Computed values

BaRuOsO6 in P312, no. 149 by DFT (r2SCAN) => magnetization M 0.00 Bohr magnetons per atom
SiO2 in P63/mmc, no. 194 by DFT (r2SCAN) => magnetization M 0.00 Bohr magnetons per atom
Li10CrSi3O14 in P1, no. 1 by DFT (r2SCAN) => magnetization M 0.00 Bohr magnetons per atom
TmCuTeS in P21/c, no. 14 by DFT (r2SCAN) (remark: 4f moments left out) => magnetization M 0.00 Bohr magnetons per atom